Calculated properties

ZnTe, germanium substitutional on zinc, neutral charge state by DFT (r2SCAN) → diagonal element of the isotropic on-site force-constant matrix of Ge 6.1 eV/Å²